First-principles data

With PBEsol + Boltzmann transport with a constant mean free path, we obtain for Nb2Te3 in C2/m (r2SCAN-relaxed structure, b < c < a) (remark: the same calculation in r2SCAN missed its lab check; without dispersion, so weakly bound layers or chains may lie too far apart; the mean Hall coefficient's sign depends on the scattering that is assumed; so anisotropic that a polycrystal's value can lie far from the mean) an effective carrier density derived from the magnitude of the averaged Hall coefficient at 295 K of 1.45 ×10²² cm⁻³ and a Hall-effect mobility at 295 K per nm of carrier mean free path of 0.907 cm² V⁻¹ s⁻¹.

Calculations on atomic H coadsorbed with 10.7 preadsorbed F atoms per nm² on Mo(110) (A = 1.12 nm²) with rev-vdW-DF2 (remark: this method missed its lab check on clean surfaces; the layer has a lower arrangement that the search missed) yield a ΔE_form, H2(g) reference of -0.57 eV and a coverage-induced change in adsorption energy from the clean surface (positive if weaker) of 0.13 eV.

Calculations on the gas-phase dissociative ionization e⁻ + GaMe(SMe) → GaMe⁺ + SMe + 2 e⁻ with r2SCAN-D4//ωB97X-D3(BJ) (remark: not checked against measurements) yield a thermodynamic threshold energy at 0 K of 9.71 eV.

Calculations on the intrinsic stacking fault on (111) in Cu in Fm-3m (under 2% tensile biaxial strain in the plane) with RPBE on r2SCAN geometries (remark: not checked against measurements) yield a fault energy per unit area of 44.1 mJ/m².

Calculations on an O atom (neighbours In at 2.11 Å (which has 5 O), In at 2.16 Å (5 O), In at 2.25 Å (5 O), In at 2.37 Å (5 O); 2.83 Å from the defect) at an O vacancy holding one H (charge +1; as H on metal; the missing O was bonded to 4 In; nearest metals In at 2.1 Å, In at 2.2 Å, In at 2.3 Å, In at 3.0 Å and Ga at 3.3 Å) in a-InGaO (In:Ga = 3:1) with HSE06 on r2SCAN geometries (remark: such values missed their lab check; a learned potential made the glass; the sign means little, as η is near 1) yield a ¹⁷O quadrupolar coupling constant C_Q of 2.43 MHz and a quadrupolar asymmetry parameter η_Q of 0.90.

Calculations on gaseous CoCl2(NH2Me) with PBE0-D3(BJ) yield a dipole moment of 5.99 D, a HOMO energy level of -7.56 eV, a computed E_LUMO − E_HOMO of 5.01 eV, a zero-point energy (ZPE) of 183.6 kJ mol⁻¹, a standard molar entropy S°_m(298 K) of 402 J/(mol K) and a harmonic frequency of the mode with the highest IR intensity of 443 cm-1.

With r2SCAN+rVV10, we obtain for the ligand transfer F* + AlCl(CH3)2 → CH3* + AlFCl(CH3), which hands CH3 to a top Zr atom (originally bonded to 6 F; already with 2 CH3 in place of as many F) on ZrF4 (β polymorph), (100) surface (cell area 1.54 nm²) (remark: this method missed its lab check on barriers; a higher saddle may lie on the way; a lower path may exist; the barrier may be largely the molecule's release from another site; the ligand ends on another atom; the saddle may be that of another motion) an effective barrier including desorption, defined as the largest rise from any state to a later state of 2.86 eV.

Calculations on the elementary step CHCHCHCCH* + * → CHCHCH* + CHC* on Si-terminated TaSi2(10-12) with r2SCAN+rVV10//rev-vdW-DF2 (remark: not checked against measurements) yield a ΔE of reaction with adsorbates at infinite separation of -1.02 eV.

With optB88-vdW//r2SCAN+rVV10, we obtain for Mo(CO)6 adsorbed on a full inhibitor layer of acetic acid (bound by AcOH → C2H3O2* + ½ H2; 7.4 per nm²), less one molecule per cell, on W(110) (clean surface) (supercell area of 1.48 nm²) (remark: not checked against measurements) an adsorption energy of the intact molecule, negative when bound of -0.46 eV.

With PBE0-D3(BJ)//ωB97X-D3(BJ), we obtain for the gas-phase protolysis TiF4 + (CH3)2NNH2 → Ti(CH3N(CH3)NH)F3 + HF (remark: the same calculation in ωB97M-V missed its lab check on transition metals' reaction enthalpies) a ΔH of reaction at 298 K of 32.9 kJ mol⁻¹.

With transition-state theory with Eckart tunneling on PBE0-D3(BJ)//ωB97X-D3(BJ), we obtain for the gas-phase oxidative addition Rh(acac) + N2H4 → Rh(acac)(NH2)2 (acac: acetylacetonate) (remark: the same calculation in ωB97M-V missed its lab check on rates; a ground state's spin is unsure; may be far slower at low pressure) a log10 of the bimolecular rate constant in cm³/(molecule·s) at 100 °C (high-pressure limit) of -15.2, a log10 of the bimolecular rate constant in cm³/(molecule·s) at 200 °C (high-pressure limit) of -15.0, a log10 of the bimolecular rate constant in cm³/(molecule·s) at 300 °C (high-pressure limit) of -14.8 and a log10 of the bimolecular rate constant in cm³/(molecule·s) at 400 °C (high-pressure limit) of -14.7.

With HSE06 + transition-state theory with a kT/h prefactor, we obtain for regular O site near the interface between amorphous InGaZnO4 and amorphous SiO2 on top of it (0.1 Å into the amorphous SiO2 from interface 2, total charge +1, reaction: O-H → H on another O, sought towards the channel's middle) (remark: one path at one site in one model; not checked against measurements) a log₁₀ of the forward reaction rate (s⁻¹) including zero-point energy at 125 °C of 3.9, a log₁₀ of the forward reaction rate (s⁻¹) including zero-point energy at 400 °C of 7.8, a log10 of the ZPE-corrected reverse rate constant in s⁻¹ at 125 °C of -1.7 and a log10 of the ZPE-corrected reverse rate constant in s⁻¹ at 400 °C of 4.5.

Calculations on the etch step NF3(g) → 2 F (each on 1 Zr) + F (on 2 Zr) + N (on 1 O), which forms NO, where the NO is held as a cation (NF3 breaking its N-F bond) on uncovered monoclinic ZrO2 (-111) (cell area 1.33 nm²) with HSE06-D3(BJ)//r2SCAN+rVV10 (remark: not checked against measurements) yield a ΔE‡ relative to the adsorbed state of 0.63 eV, an energy of the TS referenced to the separated reactants of 0.25 eV, an activation energy of the reverse reaction of 5.36 eV and an effective barrier, defined as the largest rise from any state to a later state of 0.63 eV.

Calculations on gaseous pyrazole with r2SCAN-D4//ωB97X-D3(BJ) (remark: this method's mean absolute error is over its lab check's limit) yield a vertical IE of 9.40 eV.

With RPBE//rev-vdW-DF2, we obtain for CO on CO-precovered Ir(111) (precoverage 5.8 nm⁻²) (A = 1.03 nm²) (remark: the same calculation in rev-vdW-DF2 missed its lab check on clean surfaces) an adsorption energy (negative values indicate binding) of -1.43 eV and a coverage-induced change in adsorption energy from the clean surface (positive if weaker) of 0.37 eV.

With HSE06 on r2SCAN geometries, we obtain for an In atom (neighbours O at 2.06, 2.10, 2.17, 2.20 and 2.44 Å; nearest metal In at 3.29 Å; 1.91 Å from the defect) at an O vacancy (charge +1; the missing O was bonded to 4 In; nearest metals In at 1.9 Å, In at 2.2 Å, In at 2.3 Å, In at 2.6 Å and In at 3.6 Å) in In2O3 in the amorphous phase (remark: not checked against measurements; a learned potential made the glass; it may ionize in a larger cell; this method's Ga and In couplings were 30 to 70% too small in two measured radicals; the isotropic part lacks core polarization; this form is never the stable one in HSE06) an isotropic hyperfine parameter a for In-115 of 810 MHz, a principal ¹¹⁵In hyperfine coupling constant of least magnitude of 783 MHz, an A_mid(¹¹⁵In) (hyperfine principal value of intermediate magnitude) of 784 MHz and a principal value of A(¹¹⁵In) with the largest magnitude of 863 MHz.

Calculations on a (310)-oriented surface of CuAl2 in I4/mcm (outer planes as cut: Al/Al/Al/Al at depths of 0.0/0.1/1.3/1.4 Å, axes: 6.0 × 6.0 × 4.9 Å) with RPBE//rev-vdW-DF2 (remark: not checked against measurements) yield a work function φ of 3.9 eV.

Calculations on O interstitial in an amorphous In-Zn mixed oxide (In:Zn = 1:3 by moles of metal) (at a site where it rests at charge 0 as a peroxide ion, with O bonded to Zn at 2.08 Å, In at 2.27 Å, and O bonded to Zn at 2.02 Å, Zn at 2.02 Å, Zn at 2.05 Å) with DD-PBE0 (remark: a learned potential made the glass; not checked against measurements, and a related check on crystals missed; a single hole may be bound too weakly; one site in one model; includes a lasting rearrangement of the glass) yield an effective correlation energy U_eff of -1.08 eV.

With CCSD(T)//ωB97X-D3(BJ), we obtain for the WOBr2⁺ + Br + 2e⁻ channel in electron ionization of gaseous WOBr3 (remark: not checked against measurements; some of this molecule's thresholds have a large triples correction) a thermodynamic threshold energy at 0 K of 11.60 eV.

Calculations on the asymmetrical 35° grain boundary (7 -9 2 13)/(-5 -1 6 17) of hcp Ru with r2SCAN (remark: not checked against measurements) yield a grain boundary energy per unit area of 2.19 J m-2.

With transition-state theory on HSE06-D3(BJ)//r2SCAN+rVV10, we obtain for the reaction CH3* + H* → CH4(g) (recombinative desorption) at the two atoms of the upper terrace's last dimer (Si-CH3 and Ge-H) on otherwise H-covered Si(001)-2×1 with rebonded SB steps (4.73 nm² cell) (remark: r2SCAN+rVV10 missed its lab check on barriers) a log10 of the rate constant in s⁻¹ at 400 °C of -5.0, a log10 of the rate constant in s⁻¹ at 600 °C of -0.8, a log10 of the rate constant in s⁻¹ at 800 °C of 1.9 and a log10 of the rate constant in s⁻¹ at 1000 °C of 3.8.

With rev-vdW-DF2//r2SCAN+rVV10, we obtain for CF3COOH adsorbed on Si(111), with one H on each top Si atom (coverage 0.87 per nm², intact) (remark: not checked against measurements; at best metastable, as a reacted form is lower in r2SCAN+rVV10) an E_ads (negative for stable adsorption) of -0.24 eV.

Calculations on Er-doped layered hexagonal GaN (4.17% of cation sites, layers held flat) (unstressed, disorder represented by a single Ga46Er2N48 quasirandom cell) with r2SCAN+rVV10 (remark: not checked against measurements) yield an a of 3.331 Å and a c-axis length of 4.701 Å.

With r2SCAN-D4//ωB97X-D3(BJ), we obtain for the gas-phase dissociative ionization e⁻ + AlH(tBu) → AlH⁺ + tBu + 2 e⁻ (remark: not checked against measurements) a thermodynamic threshold energy at 0 K of 9.48 eV.